Crystal, Space group, Case, Theory, Remark, Result
Ga1 In7 O12, C2/c, -, HSE06, -, computed Eg 2.69 eV
Cs1 F6 La1 Pb1, P3, -, DD-RSH-CAM with spin-orbit coupling, -, "computed DD-RSH-CAM direct–fundamental gap difference Eg,dir − Eg 0.02 eV"
Bi2 Ni1 O6, P42/mnm, -, r²SCAN, -, largest atom-resolved magnetic moment 1.60 μB; magnetic polarization J 0.00 T; energy change from FM to the most stable non-FM ordering -17 meV per magnetic atom
sanmartinite (zinc tungsten oxide), -, -, "AMSET without the carriers' screening of phonons (r2SCAN's bands fitted to HSE06's, with spin-orbit coupling)", -, "AMSET electron drift mobility at T = 900 K 1 cm²/(V s); AMSET power factor at 900 K and optimal electron doping 1.9 μW/(cm K²); n-type Seebeck coefficient S (10¹⁹ cm⁻³, 900 K, AMSET) -489 μV K⁻¹; peak n-type ZT at 900 K with an assumed lattice thermal conductivity 0.16; electron mobility μe at 900 K along the second-highest-mobility axis (AMSET) 1 cm²/(V s); polar optical phonon scattering rate of electrons in the pure crystal at 900 K 794.2 per ps"
Ru1 Ta4, I4/m, (211) surface, r²SCAN, -, electron work function 3.74 eV
AgCr2Te4, Fd-3m, -, r²SCAN, -, net magnetic moment μ 0.80 Bohr magnetons per atom
Hg4 Te5 Zn1, R3m, -, HSE06+D3, -, computed minimum direct energy gap 0.34 eV; computed band-gap energy (incl. SOC) 0.00 eV; volumetric mass density 7.75 g/cm3; formation energy with respect to competing phases 12 meV/atom
Ho3GaO6, Cmc21, -, r²SCAN, 4f moments left out, net magnetic moment μ 0.00 Bohr magnetons per atom
Cd1 Ga1 N1 O1, Pmn21, "temperature: 300, mass of: Ga, mass: 46.4", "Boltzmann equation in r2SCAN, with Ga's mass set to 46.4", -, "average lattice thermal conductivity at 300 K (BTE, r2SCAN) with the atomic mass of one element changed 21.23 W/m·K; phonon thermal conductivity κph in the highest-κ direction at 300 K, from the Boltzmann equation with r2SCAN and a modified mass for one element 28.10 W/m·K; r2SCAN BTE phonon thermal conductivity κph in the direction of poorest heat conduction at 300 K, with one element assigned a different mass 15.60 W/m·K; lattice thermal conductivity anisotropy κ_max/κ_min at 300 K with one element's mass changed (BTE, r2SCAN) 1.80; orientationally averaged lattice thermal conductivity κl at 300 K with monoisotopic elements and mass substitution on one species (Peierls–Boltzmann equation, r2SCAN) 22.14 W/m·K; mean relative phonon linewidth at 300 K (BTE, r2SCAN, one element's mass changed) 0.92 %"
Rh1 Sc1 Si2, Pnma, -, r²SCAN, -, formation enthalpy -0.95 eV atom⁻¹
In1 Ta2 Ti2, I4/mmm, -, r²SCAN, -, bulk modulus B0 137 GPa
Mg2SnSiP4, I-4, -, Boltzmann equation in r2SCAN, -, "wave-like tunneling fraction of the lattice thermal conductivity at 300 K from the Boltzmann transport equation with r2SCAN 0.52 %; lattice thermal conductivity anisotropy ratio κ_max/κ_min at 300 K (BTE, r2SCAN) 1.02; smallest eigenvalue of the κL tensor at 300 K (r2SCAN-BTE) 16.68 W/m·K; average frequency-normalised phonon linewidth at 300 K (Boltzmann transport, r2SCAN) 0.60 %; lattice thermal conductivity (κxx + κyy + κzz)/3 at 300 K in r2SCAN 16.9 W/m·K"